Task: estimate the DFT-LDA result for CaPb$_{2}$I$_{6}$ in #156.
Answer: electron effective mass 0.31 electron masses

Q: What does TASK give for wurtzite gallium phosphide in #186 (-1.5% biaxial strain in the (0001) plane, other dimensions held)?
A: The electron effective mass is 0.33 electron masses.
In experiments on GaP (F-43m), the electron mass is 0.25 m_e (n-type, cyclotron mass, B along [100], pulsed-field cyclotron resonance).

Task: estimate the DFT (PBEsol) result for α-germanium nitride (+2% biaxial strain in the (10-10) plane, other dimensions held).
Answer: electron effective mass 0.23 electron masses

Q: What does DFT-LDA give for cubic zirconium dioxide?
A: The electron effective mass is 0.71 electron masses.

Q: What does PBE+D3(BJ) give for MoSSe in #187?
A: The electron effective mass is 0.63 electron masses.

Task: estimate the DFT-LDA result for BiVC2 in R3m (remark: doubtful: the gap is so narrow that the bands may be inverted).
Answer: electron effective mass 0.87 electron masses

Q: What does SCAN give for Al$_{2}$LuYO$_{6}$ in #146?
A: The electron effective mass is 0.50 electron masses.

Task: estimate the DFT (PBEsol) result for KCsTeCl$_{6}$ in #216.
Answer: electron effective mass 0.65 electron masses

Q: What does MS2 give for Pb2HfTiO6 in Pmm2 (+1.6% biaxial strain in the (001) plane)?
A: The electron effective mass is 0.31 electron masses.

Q: What does mBJ give for lithium gallate (LiGaO$_{2}$) in #33 (+0.5% biaxial strain in the (010) plane)?
A: The electron effective mass is 0.52 electron masses.

Q: What does DFT (PBEsol) give for tausonite (STO) (+1.5% uniaxial strain along [111])?
A: The electron effective mass is 0.55 electron masses.
Experiment gives SrTiO3 (Pm-3m) an electron mass of 1.3 m_e (density-of-states, degenerate n-type, Schottky barrier tunnelling).

Q: What does GFN1-xTB (tight binding) give for ordered MoSe$_{0.5}$S$_{1.5}$ in #156 (+0.8% biaxial strain in the (0001) plane) (remark: doubtful: it relaxed to a cell whose proportions differ from the given one's by over 8%)?
A: The electron effective mass is 0.79 electron masses.

Q: What does r2SCAN+rVV10 give for antimony sulfoiodide (SbSI) in #62 (+4.5% shear strain between [010] and [100]) (remark: doubtful: differences from other cells or methods may come from unequal k-meshes, smearings or other settings)?
A: The electron effective mass is 0.33 electron masses.

Q: What does r2SCAN meta-GGA give for ordered LiTa$_{0.5}$Nb$_{0.5}$O$_{3}$ in #146 (remark: doubtful)?
A: The electron effective mass is 1.48 electron masses.

Task: estimate the DFT (PBEsol) result for θ-Al2O3 in C2/m (+3% uniaxial strain along [010]).
Answer: electron effective mass 0.35 electron masses

Q: What does DFT (PBE) give for GeSiN$_{2}$O in #4 (+2.4% biaxial strain in the (001) plane)?
A: The electron effective mass is 0.41 electron masses.